Calculated properties

r2SCAN meta-GGA gives Ac1 O6 Rh1 Sn1 (P-31c, trigonal) an unscreened plasma frequency of 0.38 eV, a √⟨v_F²⟩ of 0.82 ×10⁵ m/s, a λ × ρ_0 of 306 ×10⁻¹⁶ Ω m², a minimum plasma frequency of 0.36 eV, a largest principal value of ω_p of 0.39 eV and a ρλ product along the best axis of 295 ×10⁻¹⁶ Ω m².

r2SCAN meta-GGA gives Hf2Fe3Ir (R-3m) a g(E_F) of 0.54 per eV per atom.

r2SCAN meta-GGA predicts that Ga1 O4 Si1 Tl1 (P63, hexagonal) has a formation energy relative to the convex hull of 0.0 meV per atom, a cohesive energy of 5.23 eV per atom, a ρ_calc of 5.64 g cm⁻³ and a formation energy E_f calculated with spin–orbit coupling (SOC) of -2.209 eV per atom.

r²SCAN+rVV10 shifted to the HSE06 gap predicts that Ba2Mg2P3 (C2/m) has a long-wavelength limit of the optical refractive index n_∞ of 2.83, a high-frequency relative permittivity of 8.01, a real refractive index (589 nm) of 3.38, a zero-frequency electronic birefringence Δn(0) of 0.092, an optical birefringence at 589 nm of 0.475 and a direct-transition absorption onset at α = 1 × 10⁴ cm⁻¹ of 1.07 eV.

r2SCAN meta-GGA predicts that Ag1 Pt1 Y1 (Cmcm, orthorhombic) has an elastic stiffness constant C44 of 24.6 GPa, an elastic stiffness constant C55 of 49.6 GPa and an elastic stiffness constant C66 of 49.4 GPa.

r2SCAN meta-GGA predicts that Nb1 Ni3 Pd2 (Cmmm, orthorhombic) has a Fermi-level DOS projected onto Nb 4d orbitals (per eV per Nb atom) of 0.67, a Fermi-level DOS projected onto Ni 3d orbitals (per eV per Ni atom) of 0.55 and a Fermi-level DOS projected onto Pd 4d orbitals (per eV per Pd atom) of 0.32.

r2SCAN meta-GGA gives ZrRhIrSn (I-4m2) a shear modulus of elasticity of 77.4 GPa, a tensile modulus of 206 GPa, a Poisson ratio of 0.33, a ρ_calc of 12.3 g cm⁻³, a bulk modulus under hydrostatic loading of 202 GPa and an A_U of 0.70.

r²SCAN+rVV10 gives orthorhombic potassium tetrathioantimonate a calculated SOC-corrected minimum direct gap of 2.66 eV.